DFT results

[Au(S2O3)2]³⁻ in aqueous solution, linear, singlet, ligand bound by 2 S; ligand, in any protonation state: thiosulfate / ωB97M-V/SMD//B3LYP-D4 with no outer waters / Wiberg bond order from Au to the ligand's S: 0.47
OH-terminated amorphous SiO2 (4.1 OH nm⁻²), band of the antisymmetric C-H stretch of CH3 bonded to N (mixed with the antisymmetric C-H stretch of CH3 bonded to Si; the lower in wavenumber of 2 such; one mode per cell) at the reacting site before the step O-H* + O-SiMe2(NMe2)* → (O)2SiMe2* + HNMe2 (earlier: SiMe2(NMe2)2 binds at O-H and loses NMe2 as HNMe2), in-plane cell area of 1.5 nm² / rev-vdW-DF2 (remark: one small patch, and a learned potential made the glass) / mean length of the stretching bonds: 1.101 Å
a shorted capacitor of polar (Pca21) ZrO2 (111) between Ru(0001) electrodes, 6 cation planes thick, hcp Ru strained to fit the film, abrupt single-domain model, polarization counted from cubic fluorite / r2SCAN+rVV10 (remark: not checked against measurements) / lower principal strain of the electrode to fit the film (positive if tensile): 0.4 % / higher principal strain of the electrode to fit the film (positive if tensile): 3.1 %
cubic CdTe [F-43m], under uniaxial tension along [110], all other stress components relaxed / DFT (r2SCAN) / volume change (at 15% tensile strain): 2.0 % / volume change (at 17.5% tensile strain): 1.6 % / volume change (at 20% tensile strain): 0.9 % / volume change (at 22.5% tensile strain): -0.4 % / volume change (at 23.8% tensile strain): -1.2 % / volume change (at 25% tensile strain): -2.0 %
Cu(cyclo[CCH2CH2CHCHCH2CH2CH]) adsorbed on Al-terminated θ-CuAl2(001) / rev-vdW-DF2 (remark: this method missed its lab check; the surface itself rearranges) / formation energy (against Cu(s), CH4(g) and H2(g)): 7.57 eV
elementary step C2H6* + * → C2H5* + H* on tetragonal WSi2(112) with Si termination / harmonic transition-state theory on r2SCAN+rVV10//rev-vdW-DF2 (remark: the same calculation in rev-vdW-DF2 missed its lab check on barriers) / log10 of the forward rate constant in s⁻¹ (200 °C): -0.7 / log10 of the forward rate constant in s⁻¹ (300 °C): 1.4 / log10 of the forward rate constant in s⁻¹ (400 °C): 2.8 / log10 of the backward rate constant in s⁻¹ (300 °C, per site at unit coverages): -6.8 / log10 of the reaction probability per collision from the gas (300 °C): -10.6
a-Al2O3 with a surface OH coverage of 7.2 per nm², reaction [CHO2]* + MoCl5 → Cl* + [CHO2]MoCl4* at a full inhibitor layer of HCOOH (bound by HCOOH + OH* → CHO2* + H2O; 4.5 per nm²), A = 1.11 nm² per cell / HSE06-D3(BJ)//r2SCAN+rVV10 (remark: not checked against measurements; in the adsorbed product the ligand only bridges to the surface; one patch of a glass that a learned potential made; the slab has a lower form) / reaction energy (from the separated reactants to the adsorbed products): -0.62 eV
β-Si3N4, substitutional Cr impurity at the Si site (Cr_Si), ground-state structure at each charge state q / DD-r2SCAN (remark: not checked against measurements) / transition level above valence band (-1/-2): 4.77 eV / pressure coefficient of the transition level's height above the valence band (-1/-2): 25 meV/GPa / pressure coefficient of the transition level's depth below the conduction band (-1/-2): -11 meV/GPa
isolated neutral Ne–S diatomic system, lowest electronic state found, relative to the separated-atom limit / scalar-relativistic LDA (remark: not checked against measurements) / interaction energy (0.35 Å apart): 1049.5 eV / interaction energy (0.4 Å apart): 762.4 eV / interaction energy (0.45 Å apart): 576.4 eV / interaction energy (0.5 Å apart): 448.0 eV / interaction energy (0.6 Å apart): 260.9 eV / interaction energy (0.7 Å apart): 147.6 eV
gas-phase dissociative ionization e⁻ + AlCl3(NHMe2) → AlCl2(NHMe2)⁺ + Cl + 2 e⁻ / ωB97M-V//ωB97X-D3(BJ) (remark: not checked against measurements) / thermochemical threshold energy at 0 K: 11.24 eV
clean TiN(100) surface, MoO2Br2 adsorbed on a full inhibitor layer of bis(dimethylamino)dimethylsilane (bound by SiMe2(NMe2)2 → SiC4H12N* + C2H6N*; 1.1 per nm²), less one molecule per cell,, A = 1.78 nm² per cell / r2SCAN+rVV10 (remark: not checked against measurements; its electronic state is in doubt) / molecular adsorption energy (negative if bound): -5.11 eV
clean (110) facet of Mo, reaction Mo(CO)6 → Mo(CO)5* + CO* at a full inhibitor layer of bis(dimethylamino)dimethylsilane (bound by SiMe2(NMe2)2 → SiC6H17N2* + ½ H2; 2.0 per nm²), A = 1.54 nm² per cell / r2SCAN+rVV10 (remark: not checked against measurements; from a constrained structure, not a true saddle; the inhibitors move aside, over an unknown barrier; the top may be a constrained point on the way into the layer) / transition-state energy (relative to the separated reactants): 0.31 eV / shift of the transition-state energy by the inhibitor (inhibited less uninhibited surface, each at its best site): 5.62 eV
otherwise clean Si0.5Ge0.5(001)-2×1 with its in-plane lattice constant fixed to that of Si (strain −2.0%), reaction BH* → B* + H* (decomposition of an adsorbed fragment; the group's H moves to a surface Si atom that is two bonds from its site) bridging the two atoms of one dimer (Si and Si), A = 2.36 nm² per surface cell / rev-vdW-DF2//r2SCAN+rVV10 (remark: not checked against measurements; one random arrangement of the alloy) / reaction energy: 0.60 eV / reaction energy (to the product, at the best site found): 0.42 eV
clean (0001) facet of Ru, reaction Hf(NMe2)4 → C8H23HfN4* + H* (by C-H scission; Hf(NMe2)4 = tetrakis(dimethylamido)hafnium) at a full inhibitor layer of ethanol (bound by EtOH → C2H5O* + ½ H2; 5.7 per nm²), less one molecule per cell,, 1.57 nm² supercell, gas pressure 10 Pa / transition-state theory on optB88-vdW//r2SCAN+rVV10 (remark: not checked against measurements; an unconfirmed saddle; the inhibitors move aside, over an unknown barrier; with estimated vibrations) / Arrhenius activation energy of the reaction from the adsorbed state (250 °C): 0.49 eV / log10 of the rate constant of the reaction from the adsorbed state in s⁻¹ (250 °C): 3.9 / log10 of the reverse rate constant in s⁻¹ (250 °C): 8.4 / log10 of the reaction probability per collision (250 °C): -10.0
amorphous HfO2 with 6.7 OH per nm², reaction [C5H7O2]* + HfCp(NMe2)3 → NMe2* + [C5H7O2]Hf(C5H5)(NMe2)2* (HfCp(NMe2)3 = (cyclopentadienyl)tris(dimethylamido)hafnium) at a full inhibitor layer of acetylacetone (enol) (bound by Hacac + OH* → C5H7O2* + H2O; 3.3 per nm²), less one molecule per cell,, 1.19 nm² cell / rev-vdW-DF2//r2SCAN+rVV10 (remark: not checked against measurements; one patch of a glass that a learned potential made; other bonds change too) / reaction energy (from the separated reactants to the adsorbed products): 0.14 eV
low-density non-crystalline InGaZnO4 (mass density 5.24 g/cm³), O atom (bonded to 1 In and 2 Ga at 1.81 to 2.08 Å), quenched, defect-free, sample ID 5 / r2SCAN with semicore states (remark: such values missed their lab check; a learned potential made the glass) / quadrupole coupling C_Q of ¹⁷O: 5.81 MHz
gas-phase reaction Ti(MeCp)(NH2)3 → Ti(MeCp)(NH2)2 + NH2 / a collision-limit estimate on ωB97M(2)//PBE0-D3(BJ) (remark: not checked against measurements) / log10 of an upper bound on the high-pressure rate constant in s⁻¹ (200 °C): -17.1 / log10 of an upper bound on the high-pressure rate constant in s⁻¹ (300 °C): -10.9 / log10 of an upper bound on the high-pressure rate constant in s⁻¹ (400 °C): -6.6
Lu-doped rocksalt Al0.75Sc0.25N with 4.17% of the cation sites substituted, unstressed, disorder represented by a single Al34Sc12Lu2N48 quasirandom cell / HSE06 on r2SCAN+rVV10 geometries (remark: this method missed its lab check) / calculated band gap (counting any defect levels): 2.61 eV
an extra W atom in amorphous WN, relaxed from the largest voids, mean over sites / DFT (r2SCAN) (remark: a learned potential made the glass) / Bader charge of W (at the easiest hop's saddle): 1.63 e / Bader volume of W (at the easiest hop's saddle): 13.5 Å³ / magnetic moment of W (at the easiest hop's saddle): 0.0 μB / distance from W to its nearest atom (at the easiest hop's saddle): 1.94 Å
non-crystalline In–Ga–Zn oxide with [In]:[Ga]:[Zn] = 1:2:1, In atom (bonded to 6 O; to 5 O without the defect; 2.74 Å from the defect) at an O vacancy holding two H (charge +2; as one H on metal and a hydroxyl; the missing O was bonded to 2 In, 1 Ga and 1 Zn; nearest metals Zn at 2.0 Å, Ga at 2.1 Å, In at 2.5 Å, In at 2.9 Å and Ga at 3.2 Å) / LAK on r2SCAN geometries (remark: such values missed their lab check, which had only other elements; a learned potential made the glass) / quadrupole coupling C_Q of ¹¹⁵In: -234 MHz
(001) surface of non-polar orthorhombic (Pbcn) Hf0.5Zr0.5O2, with water at a chemical potential of -1.5 eV from a free molecule's energy at 0 K, lowest termination found / r2SCAN+rVV10 (remark: this method missed its lab check) / surface energy: 1.49 J/m²
C15 ScAl2 / DFT (r2SCAN) (remark: not checked against measurements) / electron-phonon coupling constant λ: 0.251 / transport electron-phonon coupling constant λ_tr: 0.265 / logarithmic average phonon energy ω_log: 26.4 meV
amorphous Na2Si2O5, reaction Na-O + H2O → Na-OH + H-O of one molecule with one Na-O bond, at one 2.23 Å bond picked as typical, with the attacked Na bonded to 5 O, and the leaving O to 1 Si and 3 Na at angles of 97°, 97° and 134° to the bond / transition-state theory on r2SCAN+rVV10 (remark: not checked against measurements; a learned potential made the glass; other bonds change too; includes the molecule's move from another atom, where it may react more easily; the attacked bond doesn't fully break; no tunnelling or back reaction) / log10 of the prefactor in s⁻¹ (including the zero-point term, 25 °C): 13.2 / log10 of the prefactor in s⁻¹ (including the zero-point term, 400 °C): 13.2 / log10 of the prefactor in s⁻¹ (including the zero-point term, 900 °C): 13.3
Er-doped tetragonal (P42/nmc) ZrO2 with Er on 6.25% of cation sites and compensating vacancies on 1.56% of O sites, in-plane lattice fixed to the polar phase's (001) plane at -2% biaxial strain, most stable orientation of this phase, one Zr30Er2O63 special quasirandom structure / r2SCAN+rVV10 / mean Bader charge of Er: 2.23 e / mean Bader charge of Zr: 2.69 e / mean Bader charge of O: -1.35 e
O adatom on clean MgO(100), surface coverage 0.71 /nm² / r2SCAN+rVV10 / shortest bond from adsorbate O to surface Mg: 2.07 Å / shortest bond from adsorbate O to surface O: 1.51 Å
a-In2O3, O atom (bonded to 3 In; to 4 In without the defect; 2.81 Å from the defect) at an O vacancy holding two H (charge +2; as one H on metal and a hydroxyl; the missing O was bonded to 4 In; nearest metals In at 2.0 Å, In at 2.3 Å, In at 2.4 Å, In at 3.0 Å and In at 3.7 Å) / DFT (r2SCAN) (remark: not checked against measurements; a learned potential made the glass; without the cell's charged background, about 0.2 eV higher per unit of positive charge; with the core hole its sign may differ) / initial-state O 1s binding-energy shift (relative to its element's mean in the defect-free film): 0.55 eV / initial-state O 1s binding-energy shift (relative to the same atom without the defect): 0.07 eV
orthorhombic PtSi [Pnma], suspended (010)-oriented film, 0.18 nm in thickness,, conduction along [001] at 300 K, thickness of 1 atomic plane / PBEsol on rescaled r2SCAN geometries (remark: not checked against measurements; as cut, the layer is separate chains rather than a bonded sheet; partly reconstructed from the ideal cut; very sensitive to the Fermi level) / ballistic conductance per width: 0.897 G₀/nm / ballistic conductance per cross-sectional area: 0.386 ×10¹⁵ S/m² / ratio to the bulk's ballistic conductance per area: 0.971 / ratio to the bulk's conductivity (at the same constant relaxation time): 0.381
dissociation of gaseous MoOF2⁺ into MoF2 and O⁺ / ωB97M-V//ωB97X-D3(BJ) (remark: not checked against measurements) / dissociation energy at 0 K: 10.82 eV
gas-phase reaction Al(C2H5)Br2 → AlHBr2 + C2H4 / RPBE//PBE0-D3(BJ) (remark: the same calculation in ωB97M-V missed its lab check on main-group barriers) / activation enthalpy at 298 K (one step): 139.6 kJ/mol
fcc Au, defect pair of a substitutional vanadium atom and a vacancy, in the most stable geometry along its diffusion pathway / RPBE / local moment on the solute: 2.5 μB / change in the total moment from the defect: 3.4 μB
dissociation of gaseous TaCl3Br⁺ into TaCl2Br and Cl⁺ / ωB97M-V//ωB97X-D3(BJ) (remark: not checked against measurements; a ground state's spin is unsure) / dissociation energy at 0 K: 10.23 eV
hexagonal La2O3, substitutional Re impurity at the La site (Re_La), growth conditions chosen to minimise the dopant's formation energy, chemical potentials of 0 eV (Re) and -4.58 eV (La) referenced to the elements / r2SCAN with HSE06 band edges (remark: an unsure finite-size correction; not checked against measurements) / formation energy with Fermi level at valence band top (charge -4): 20.45 eV